First-principles data

According to ωB97X-D3(BJ), the gas-phase adduct of RhCl(CO)2 with CH3CH2OH preceding protonolysis to Rh(CH3CH2O)(CO)2 and HCl (S = 0) has a Rh-Cl distance (bond that the reaction breaks) of 2.32 Å, a Rh-Cl Mayer bond order (bond that the reaction breaks) of 0.71, a H-O distance (bond that the reaction breaks) of 0.98 Å, a H-O Mayer bond order (bond that the reaction breaks) of 0.90, a Rh-O distance (bond that the reaction forms) of 2.14 Å and a Rh-O Mayer bond order (bond that the reaction forms) of 0.32.